Simulation summary

With DFT (PBEsol), we obtain for diamond (carbon) (-1.5% equibiaxial strain in (110)) a strain energy of 10.41 meV/atom and an average in-plane normal stress (+ tensile, − compressive) of -19.93 GPa.
Calculations on TiSiC2 [R3m] (+2% biaxial strain in the (0001) plane, other dimensions held) with r2SCAN meta-GGA yield a strain energy of 13.14 meV/atom and an average in-plane normal stress (+ tensile, − compressive) of 8.614 GPa.
With MEAM (force field), we obtain for zinc blende aluminum nitride (+3.38% shear deformation between [110] and [001]) a strain energy of 3.640 meV/atom and a shear stress of 3.321 GPa.
Calculations on Li2Ta2SeS3 [P3m1, No. 156] (under uniaxial strain of -0.75% in the [1-100] direction) with DFT (PBEsol) yield a strain energy of 0.521 meV/atom and a uniaxial stress σ (positive in tension) of -1.412 GPa.
With r2SCAN meta-GGA, we obtain for RbLiBr2 [Immm] (-1.5% uniaxial strain along [100]) a strain energy of 0.533 meV/atom and a uniaxial stress σ (positive in tension) of -0.362 GPa.
Calculations on Mg2OS [Pmmn, No. 59] (+1.6% equibiaxial strain in (001)) with PET-OMat-S (machine-learned potential) yield a strain energy of 4.266 meV/atom and an average in-plane normal stress (+ tensile, − compressive) of 2.912 GPa.
With r2SCAN meta-GGA, we obtain for TiIrCoGe [I-4m2, No. 119] (under uniaxial strain of -1% in the [001] direction) a strain energy of 1.093 meV/atom and a uniaxial stress σ (positive in tension) of -2.637 GPa.
Calculations on Ga2AsSb [P3m1] (+1.2% uniaxial strain along [11-20]) with MACE-MPA-0 (machine-learned potential) yield a strain energy of 0.803 meV/atom and a uniaxial stress σ (positive in tension) of 0.799 GPa.